r²SCAN gives an indium atom occupying an aluminum lattice site (In_{Al}) in Al1 C1 V2 (P6₃/mmc) an In magnetic moment of 0 μB, a relaxation volume of 5.8 Å3, a closest In-V contact of 2.76 Å and a closest In-Al contact of 2.93 Å.